hydroxylated (001) surface of monoclinic HfO₂ with 7.6 bridging OH groups per nm², surface Hf atom (bonded to 6 O, and to N of the adsorbate; 1.0 Å below the adsorbate-free surface's top heavy atom) beside intact adsorbed HfCp(NMe2)3, coverage 0.95 × 10¹⁴ cm⁻²; r²SCAN ΔSCF on r²SCAN+rVV10 geometries (remark: its lab check passed, but had no case like this; partly dissociated, with a bond stretched by over 18%; its calibration, in a metal, may not carry over; at best metastable, as a reacted form is lower; less sure for a transition metal in a compound); Hf 4f7/2 core-level binding energy (CLBE, from the surface's pre-adsorption vacuum level, aligned to one measured peak): 21.43 eV